AlCe<sub>3</sub> (Pm-3m) by DFT-r2SCAN → reflectance (λ = 450 nm) 60 %, reflectance (λ = 550 nm) 67 %, reflectance (λ = 633 nm) 67 %, reflectance (λ = 650 nm) 67 %
BF<sub>5</sub>Fe (C2/c) by r²SCAN+U → ρ 2.93 g/cm^3
C<sub>5</sub>MoTi<sub>4</sub> (R-3m) by DFT-r2SCAN → mean Bader charge on titanium atoms 1.80 e, mean Bader charge on molybdenum atoms 1.54 e, mean Bader charge on carbon atoms -1.74 e
I<sub>2</sub>RbTl (R-3m) by r²SCAN+rVV10 → m<sub>e</sub>* (DOS) 0.49 m_e, effective density of states at the conduction band edge at room temperature 8.7e+18 per cm³, energy distance from the lowest conduction band to the next 1.30 eV, effective mass of holes 2.9 m_e, m*<sub>DOS</sub>,h 4.8 m_e, effective valence band density of states (300 K) 2.6e+20 per cm³
As<sub>4</sub>Mn (C2/m) by DFT-r2SCAN → modulus of rigidity 26.7 GPa, Young's modulus E 64.9 GPa, Poisson's ratio ν 0.21, ρ 5.47 g/cm^3, bulk modulus (K) 33.5 GPa, universal elastic anisotropy index 0.76
YAuSnS3 (Pnma), 119Sn Mössbauer spectrum by DFT-r2SCAN → Sn Mössbauer shift δ (w.r.t. CaSnO<sub>3</sub> or SnO<sub>2</sub>) 3.40 mm/s, ΔE<sub>Q</sub>(Sn) -1.00 mm/s, main component V<sub>zz</sub> of the EFG tensor at Sn 11.6 ×10²¹ V/m², electric field gradient asymmetry η at the tin nucleus 0.53
alpha-CoNaO<sub>4</sub>P by r²SCAN+U → main component V<sub>zz</sub> of the EFG tensor at Na -1.14 ×10²¹ V/m², electric field gradient asymmetry η at the sodium nucleus 0.78, Na NQCC (absolute value) 2.87 MHz, highest nuclear quadrupole resonance frequency of sodium 1.57 MHz, main component V<sub>zz</sub> of the EFG tensor at Co 8.25 ×10²¹ V/m², electric field gradient asymmetry η at the cobalt nucleus 0.82
Ac<sub>2</sub>MgO<sub>6</sub>Ru (Fm-3m) by DFT-r2SCAN → V/N 12.7 Å³ per atom
Ba<sub>2</sub>Pt<sub>2</sub>Sn (C2/c) by DFT-r2SCAN → free-carrier plasma energy without interband screening 2.50 eV, minimum principal-axis bare plasma energy ħω_p,min 2.06 eV, lowest plasmon energy 10.79 eV, solar absorptivity of the opaque material 50 %, visible light transmittance of a 10 nm film 30 %, width of the hyperbolic region 0.00 eV
Br<sub>3</sub>EuK (Cmcm) by r²SCAN+rVV10 → effective valence band density of states (300 K) 2.8e+21 per cm³, spacing between the uppermost valence band and the next one of like spin 0.00 eV
LaCuSeS (P21/c) by DFT-r2SCAN → mean Bader charge on lanthanum atoms 1.87 e, mean Bader charge on copper atoms 0.37 e, mean Bader charge on selenium atoms -1.02 e, mean Bader charge on sulfur atoms -1.22 e
BiCl<sub>14</sub>Fr (P1) by r²SCAN+rVV10 → m*<sub>e</sub> (∥ layers) 36 m_e, m<sub>e</sub>* (DOS) 16 m_e, effective density of states at the conduction band edge at room temperature 1.7e+21 per cm³, energy distance from the lowest conduction band to the next 0.09 eV, effective mass of holes 11 m_e, hole mass m<sub>h</sub> along the layers 9.2 m_e